At the transition-state theory on r2SCAN+rVV10 level, the reaction [C4H9S]* + LaCp3 → C5H5* + [C4H9S]La(C5H5)2* (LaCp3 = tris(cyclopentadienyl)lanthanum) at a full inhibitor layer of butanethiol (bound by BuSH + OH* → C4H9S* + H2O; 3.3 per nm²) on amorphous HfO2 surface with an OH density of 6.7 nm⁻² (1.19 nm² supercell, gas pressure 10 Pa) (remark: not checked against measurements; an unconfirmed saddle; in the adsorbed product the ligand only bridges to the surface; one patch of a glass that a learned potential made; with estimated vibrations) shows a common logarithm of the rate coefficient for the reverse process (per second) at 250 °C of 7.3. According to transition-state theory on r2SCAN+rVV10, the reaction [C4H7O]* + Hf(NMe2)4 → NMe2* + [C4H7O]Hf(NMe2)3* (Hf(NMe2)4 = tetrakis(dimethylamido)hafnium) at a full inhibitor layer of butanal (bound by butanal → C4H7O* + ½ H2; 6.1 per nm²) on clean Co(0001) (1.47 nm² supercell, gas pressure 10 Pa) (remark: not checked against measurements; from a constrained structure, not a true saddle; with estimated vibrations) has a log10 A (s⁻¹), reaction from the adsorbed state, 250 °C of 9.9 and a log10 of the first-order rate constant for reaction of the adsorbed species, in s⁻¹, at 250 °C of -55.8. According to r2SCAN+rVV10, bis(acetylacetonato)dicarbonylruthenium adsorbed on a full inhibitor layer of bis(dimethylamino)dimethylsilane (bound by SiMe2(NMe2)2 → SiC6H17N2* + ½ H2; 1.9 per nm²) on clean Ru(0001) (1.57 nm² periodic slab model) has a closest approach of the molecule's O to any inhibitor H atom of 2.40 angstrom and a net Bader charge of the adsorbed molecule of -0.04 e. According to rev-vdW-DF2//r2SCAN+rVV10, the reaction [C5HF6O2]* + Mo(CO)6 → [C5HF6O2]Mo(CO)5* + CO at a full inhibitor layer of hexafluoroacetylacetone (enol) (bound by Hhfac → C5HO2F6* + ½ H2; 2.8 per nm²), less one molecule per cell, on bare TiN(100) surface (1.78 nm² periodic slab model) (remark: not checked against measurements; from a constrained structure, not a true saddle; its electronic state is in doubt) has a TS energy relative to separated reactants of 2.84 eV and a barrier height measured from the adsorbed state of 2.95 eV. According to r2SCAN+rVV10, the reaction HfCl4 → HfCl3* + Cl* at a full inhibitor layer of thiophene (bound by thiophene → C4H3S* + ½ H2; 4.7 per nm²) on clean Cu(111) (1.48 nm² periodic slab model) (remark: the inhibitors move aside, over an unknown barrier) has a Bader charge of the reacting Cu atom at the transition state of 0.15 e, a Bader charge of the reacting Hf atom at the transition state of 2.34 e and a Bader charge of the reacting Cl atom at the transition state of -0.59 e. According to transition-state theory on HSE06-D3(BJ)//r2SCAN+rVV10, H2O adsorbed on a full inhibitor layer of (dimethylamino)dimethyl(octyl)silane (bound by SiMe2(nOct)(NMe2) + H* → SiC10H23* + C2H7N; 2.8 per nm²) on amorphous SiO2 surface with an OH density of 4.1 nm⁻² (1.45 nm² periodic slab model) (remark: r2SCAN+rVV10 missed its lab check on layers' densities and losses; one patch of a glass that a learned potential made; the reference surface relaxed to a lower form; the slab has a lower form) has a log10 of the molecular desorption rate constant in s⁻¹ at 150 °C of 12.6. At the transition-state theory on HSE06-D3(BJ)//r2SCAN+rVV10 level, tricarbonyl(trimethylenemethane)ruthenium adsorbed on a full inhibitor layer of butanethiol (bound by BuSH + OH* → C4H9S* + H2O; 5.7 per nm²), less one molecule per cell, on wurtzite CoO(0001) with 5.7 bridging OH per nm² (a model of cobalt's native oxide) (1.40 nm² cell, gas at 10 Pa) (remark: not checked against measurements; with estimated vibrations) shows a log10 θ_eq of the intact molecule at 250 °C, neglecting reactions of -10.0. At the optB88-vdW//r2SCAN+rVV10 level, the reaction MoCl5 → MoCl4* + Cl* at a full inhibitor layer of acetic acid (bound by AcOH + OH* → C2H3O2* + H2O; 4.1 per nm²) on amorphous MoO3 with 4.1 OH per nm² (a model of molybdenum's native oxide) (1.46 nm² cell) (remark: not checked against measurements; a product has no bond to the surface, and might desorb; a structure isn't fully relaxed; may be too low, as electrons probably enter the slab's coarsely sampled conduction band; one patch of a glass that a learned potential made; the reference layer relaxed to a lower form) shows an E(adsorbed products) − E(separated reactants) of -1.59 eV. At the r2SCAN+rVV10 level, H2 adsorbed on AlN(0001), with NH2 on three in four of the top Al atoms and NH3 on the rest, carrying the product of N-H* + Ru(EtCp)(dmpd) → N-Ru(EtCp)* + Hdmpd (1.00 nm² periodic slab model) (remark: not checked against measurements; the polar slab has an unscreened field; the precursor's own reaction is doubtful) shows an adsorption energy for molecular (undissociated) adsorption, negative if favorable of -0.13 eV. At the transition-state theory on rev-vdW-DF2//r2SCAN+rVV10 level, the reaction O-H* + Ru(EtCp)2 → O-Ru(EtCp)* + EtCpH (Ru(EtCp)2 = bis(ethylcyclopentadienyl)ruthenium) at a full inhibitor layer of butanethiol (bound by BuSH + OH* → C4H9S* + H2O; 3.8 per nm²), less one molecule per cell, on model ruthenium native oxide, disordered RuO2 on Ru(0001), OH density 3.8 per nm² (1.57 nm² supercell, gas pressure 10 Pa) (remark: not checked against measurements; a spectator ligand has slipped on or left its metal; an unconfirmed saddle; its electronic state is in doubt; one patch of a glass that a learned potential made; the reference layer relaxed to a lower form; with estimated vibrations) shows a log10 of the first-order rate constant for reaction of the adsorbed species, in s⁻¹, at 250 °C of -21.7. At the optB88-vdW//r2SCAN+rVV10 level, bis(cyclopentadienyl)dimethylhafnium adsorbed on clean Mo(110) (1.12 nm² periodic slab model) (remark: not checked against measurements; the adsorbed molecule has a nearly broken bond) shows an adsorption energy for molecular (undissociated) adsorption, negative if favorable of -1.63 eV. According to transition-state theory on rev-vdW-DF2//r2SCAN+rVV10, the reaction Ge-H* + PH2(tBu) → Ge-tBu* + PH3 (PH2(tBu) = (tert-butyl)phosphine) on Ge(100)-(2×1) with two H per dimer, one on each dimer atom (1.28 nm² supercell, gas pressure 10 Pa) (remark: this method missed its lab check on sticking probabilities; from a constrained structure, not a true saddle; with estimated vibrations) has a log10 of the first-order rate constant for reaction of the adsorbed species, in s⁻¹, at 250 °C of -5.8.